With HSE06 ΔSCF on r2SCAN+rVV10 geometries, we obtain for a surface Zr atom (bonded to 7 O, and to F of the adsorbate; 1.4 Å below the adsorbate-free surface's top heavy atom) beside reacted hexafluorobutadiene (split into C4F4 (on O and Zr) and 2 × F (on Zr)) on bare monoclinic ZrO2(-111) (coverage 0.75 per nm²) (remark: its lab check passed, but had no case like this; its calibration, in a metal, may not carry over; other products may be lower; less sure for a transition metal in a compound) an E_B(Zr 3d5/2) (adsorbate-free surface E_vac = 0, calibrated to one experimental line) of 186.61 eV.